DFT results

Formula, Space group, Functional, Result
Cu2InAlS4, "I-42m, no. 121", r2SCAN meta-GGA, "rms displacement at 298 K (Cu, c) 0.129 Å; rms displacement at 298 K (Cu, perpendicular to c) 0.125 Å; rms displacement at 298 K (In, c) 0.104 Å; rms displacement at 298 K (In, perpendicular to c) 0.097 Å; rms displacement at 298 K (Al, c) 0.091 Å; rms displacement at 298 K (Al, perpendicular to c) 0.090 Å"
K3Cr11S18, "C2/m, no. 12", r2SCAN meta-GGA, "rms displacement at 298 K (K, a) 0.158 Å; rms displacement at 298 K (K, b) 0.130 Å; rms displacement at 298 K (K, c) 0.187 Å; rms displacement at 298 K (Cr, a) 0.075 Å; rms displacement at 298 K (Cr, b) 0.071 Å; rms displacement at 298 K (Cr, c) 0.079 Å"
MgTiIn2, "P4/mmm, no. 123", r2SCAN meta-GGA, "rms displacement at 298 K (Mg, c) 0.095 Å; rms displacement at 298 K (Mg, perpendicular to c) 0.095 Å; rms displacement at 298 K (Ti, c) 0.085 Å; rms displacement at 298 K (Ti, perpendicular to c) 0.085 Å; rms displacement at 298 K (In, c) 0.085 Å; rms displacement at 298 K (In, perpendicular to c) 0.084 Å"
SrCa2BiN, P4/mmm, r2SCAN+rVV10, "rms displacement at 298 K (N, c) 0.081 Å; rms displacement at 298 K (N, perpendicular to c) 0.086 Å"